Relaxed structures from a DFT study of these cases:
- RuO4 adsorbed on a full inhibitor layer of methanethiol (bound by MeSH → CH3S* + ½ H2; 6.2 per nm²) on bare TiN(100)
- the reaction RuO4 → RuO3* + O* at a full inhibitor layer of methanethiol (bound by MeSH → CH3S* + ½ H2; 6.2 per nm²) on bare TiN(100)
- the reaction RuO4 → RuO3* + O* at a full inhibitor layer of methanethiol (bound by MeSH → CH3S* + ½ H2; 6.2 per nm²), less one molecule per cell, on bare TiN(100)
- the reaction [CH2S]H* + RuO4 → [CH2S]ORuO2(OH)* at a full inhibitor layer of methanethiol (bound by MeSH → CH3S* + ½ H2; 6.2 per nm²), less one molecule per cell, on bare TiN(100)

They can include metastable forms and reference structures, such as a clean host or a free molecule. Learned potentials proposed many of the starting structures, and made any amorphous part.

A slab (C10H30N80O4RuS10Ti80), relaxed in r2SCAN+rVV10 with the first 80 atoms held:
215
Lattice="13.3585 0 0 0 13.3585 0 0 0 27.5" pbc="T T F"
N 0 0 6
N 6.679 0 6
Ti 4.676 0.668 6
Ti 11.355 0.668 6
N 2.672 1.336 6
N 9.351 1.336 6
Ti 0.668 2.004 6
Ti 7.347 2.004 6
N 5.343 2.672 6
N 12.023 2.672 6
Ti 3.34 3.34 6
Ti 10.019 3.34 6
N 1.336 4.008 6
N 8.015 4.008 6
Ti 6.011 4.676 6
Ti 12.691 4.676 6
N 4.008 5.343 6
N 10.687 5.343 6
Ti 2.004 6.011 6
Ti 8.683 6.011 6
N 0 6.679 6
N 6.679 6.679 6
Ti 4.676 7.347 6
Ti 11.355 7.347 6
N 2.672 8.015 6
N 9.351 8.015 6
Ti 0.668 8.683 6
Ti 7.347 8.683 6
N 5.343 9.351 6
N 12.023 9.351 6
Ti 3.34 10.019 6
Ti 10.019 10.019 6
N 1.336 10.687 6
N 8.015 10.687 6
Ti 6.011 11.355 6
Ti 12.691 11.355 6
N 4.008 12.023 6
N 10.687 12.023 6
Ti 2.004 12.691 6
Ti 8.683 12.691 6
Ti 0 0 8.112
Ti 6.679 0 8.112
N 4.676 0.668 8.112
N 11.355 0.668 8.112
Ti 2.672 1.336 8.112
Ti 9.351 1.336 8.112
N 0.668 2.004 8.112
N 7.347 2.004 8.112
Ti 5.343 2.672 8.112
Ti 12.023 2.672 8.112
N 3.34 3.34 8.112
N 10.019 3.34 8.112
Ti 1.336 4.008 8.112
Ti 8.015 4.008 8.112
N 6.011 4.676 8.112
N 12.691 4.676 8.112
Ti 4.008 5.343 8.112
Ti 10.687 5.343 8.112
N 2.004 6.011 8.112
N 8.683 6.011 8.112
Ti 0 6.679 8.112
Ti 6.679 6.679 8.112
N 4.676 7.347 8.112
N 11.355 7.347 8.112
Ti 2.672 8.015 8.112
Ti 9.351 8.015 8.112
N 0.668 8.683 8.112
N 7.347 8.683 8.112
Ti 5.343 9.351 8.112
Ti 12.023 9.351 8.112
N 3.34 10.019 8.112
N 10.019 10.019 8.112
Ti 1.336 10.687 8.112
Ti 8.015 10.687 8.112
N 6.011 11.355 8.112
N 12.691 11.355 8.112
Ti 4.008 12.023 8.112
Ti 10.687 12.023 8.112
N 2.004 12.691 8.112
N 8.683 12.691 8.112
Ti 11.349 0.609 10.206
Ti 4.632 0.703 10.224
N 9.351 1.336 10.231
Ti 0.712 1.965 10.221
Ti 7.349 2.06 10.205
N 12.023 2.653 10.244
Ti 3.347 3.339 10.25
Ti 10.003 3.389 10.202
Ti 6.007 4.68 10.225
Ti 12.685 4.675 10.23
Ti 1.995 6.003 10.237
Ti 8.699 5.962 10.224
N 6.678 6.695 10.247
Ti 11.35 7.299 10.189
Ti 4.629 7.383 10.236
N 9.351 8.017 10.234
Ti 0.717 8.647 10.235
Ti 7.351 8.734 10.191
N 12.023 9.335 10.246
Ti 3.352 10.025 10.237
Ti 10.001 10.073 10.223
Ti 6.019 11.357 10.231
Ti 12.693 11.35 10.22
Ti 8.696 12.642 10.203
Ti 1.997 12.688 10.247
N 13.353 13.342 10.25
N 6.677 0.018 10.251
N 2.672 1.335 10.286
N 5.348 2.687 10.254
N 1.335 3.992 10.271
N 8.01 4.022 10.286
N 10.69 5.336 10.283
N 4.004 5.355 10.268
N 13.354 6.666 10.254
N 2.673 8.014 10.291
N 5.35 9.365 10.255
N 1.34 10.673 10.267
N 8.013 10.696 10.282
N 4.008 12.038 10.272
N 10.691 12.011 10.283
Ti 6.678 0.01 12.224
Ti 9.346 1.337 12.191
Ti 12.016 2.658 12.205
Ti 6.671 6.686 12.212
N 11.309 7.369 12.221
Ti 9.349 8.015 12.198
N 7.395 8.666 12.222
Ti 12.026 9.344 12.209
N 4.717 0.725 12.269
N 11.304 0.686 12.283
N 0.625 1.942 12.263
N 7.394 1.992 12.26
N 10.041 3.297 12.263
N 3.392 3.352 12.341
N 12.69 4.596 12.323
N 6.001 4.756 12.292
N 1.941 5.986 12.29
N 8.665 6.057 12.342
Ti 13.334 6.639 12.35
N 4.713 7.404 12.317
N 0.631 8.627 12.315
N 3.406 10.044 12.285
N 10.036 9.982 12.35
N 12.697 11.272 12.274
N 6.013 11.434 12.323
N 1.945 12.668 12.326
N 8.662 12.734 12.262
Ti 13.332 13.301 12.347
Ti 5.382 2.718 12.35
Ti 1.358 3.935 12.373
Ti 3.965 5.396 12.374
Ti 5.378 9.398 12.354
Ti 1.382 10.62 12.373
Ti 3.981 12.096 12.382
Ti 8.025 4.021 12.625
Ti 10.71 5.356 12.638
Ti 2.669 1.334 12.707
Ti 2.678 8.008 12.692
Ti 8.011 10.686 12.657
Ti 10.684 12.032 12.657
S 12.057 6.499 14.532
S 6.668 9.556 14.537
S 3.684 0.015 14.576
H 8.19 1.64 14.552
S 1.594 2.625 14.59
S 6.46 3.321 14.602
S 9.558 4.366 14.602
S 3.148 6.343 14.581
S 2.231 9.66 14.57
S 9.157 11.733 14.613
S 12.33 12.585 14.558
H 11.213 1.355 14.883
H 8.452 6.464 15.089
H 5.338 7.241 15.115
H 13.003 4.389 15.248
H 0.074 8.722 15.164
H 10.245 9.64 15.166
H 5.795 11.702 15.221
H 1.529 12.444 15.162
C 7.447 1.93 15.311
H 3.713 3.564 15.281
C 11.707 0.622 15.529
O 6.709 0.797 15.614
C 12.73 5.324 15.736
C 8.893 5.659 15.682
C 4.483 6.871 15.682
C 0.926 9.131 15.706
C 9.819 10.472 15.732
C 6.009 10.757 15.72
C 2.4 12.8 15.708
C 2.838 3.164 15.791
H 12.547 1.102 16.03
H 7.997 2.337 16.165
H 0.262 5.761 16.188
H 5.088 10.367 16.153
H 10.983 0.265 16.263
H 8.124 5.222 16.319
H 4.787 6.018 16.29
H 9.699 6.069 16.291
H 4.125 7.674 16.328
H 0.609 9.998 16.288
H 10.596 10.923 16.347
H 2.818 12.002 16.318
H 2.117 0.275 16.352
H 3.137 2.308 16.398
H 2.403 3.937 16.424
H 1.319 8.362 16.373
H 9.013 10.101 16.364
H 11.982 5.127 16.505
H 6.745 10.923 16.508
H 5.977 2.803 16.928
Ru 6.229 0.464 17.446
O 4.694 13.124 17.598
O 6.027 2.316 17.769
O 7.631 13.192 18.15
